Task: estimate the GGA-PBE result for ordered ZnSn₀.₅Si₀.₂₅Ge₀.₂₅N₂ (P1, no. 1) (-3% biaxial strain in the (001) plane, other dimensions held).
Answer: average nearest-neighbor distance ⟨d_NN⟩ 1.879 Å, shortest Zn–neighbor distance in the first coordination shell 1.990 Å and maximum first-shell bond length around zinc 2.083 Å

Task: estimate the GGA-PBEsol result for Ba₂ZnSb₂ (Ibam, no. 72) (on the lattice of Ba2ZnBi2).
Answer: average nearest-neighbor distance ⟨d_NN⟩ 3.015 Å and average Sb-site bond length (2 nearest neighbors) 2.785 Å